Calculated properties

When ScZrRh6 (space group P63/mmc) is calculated with r2SCAN, the ħω_p is 4.44 eV, the v$_F$,rms is 3.33 ×10⁵ m/s, the interconnect figure of merit ρλ is 9.66 ×10⁻¹⁶ Ω m², the smallest principal plasma frequency is 4.31 eV, the maximum plasma frequency is 4.50 eV and the figure of merit ρλ along the optimal transport axis is 8.78 ×10⁻¹⁶ Ω m².
We ran r2SCAN on Sc4SbTeSe2 (space group P2/m) and found that its ħω_p is 3.36 eV, its v$_F$,rms is 4.38 ×10⁵ m/s, its interconnect figure of merit ρλ is 20.2 ×10⁻¹⁶ Ω m², its smallest principal plasma frequency is 2.83 eV, its maximum plasma frequency is 3.63 eV and its figure of merit ρλ along the optimal transport axis is 17.6 ×10⁻¹⁶ Ω m².